First-principles data

crystal  case  method  remark  isotropic hyperfine constant A_iso of ¹H [MHz]  principal hyperfine parameter A_ii of ¹H (smallest in magnitude) [MHz]  ¹H HFCC (intermediate-magnitude principal component) [MHz]  largest-magnitude principal value of the ¹H hyperfine tensor [MHz]
amorphous InGaZnO₄ cooled from the melt at 270 K/ps  H atom (neighbours Zn at 1.79 Å (which has 4 O), Zn at 1.97 Å (4 O), In at 2.30 Å (5 O); nearest O at 2.30 and 2.36 Å) at interstitial H (charge 0; as H on metal; nearest metals Zn at 1.8 Å, Zn at 2.0 Å, In at 2.3 Å, Ga at 2.7 Å and Ga at 3.1 Å)  r2SCAN  a learned potential made the glass; this form is never the stable one in HSE06  740  738  740  741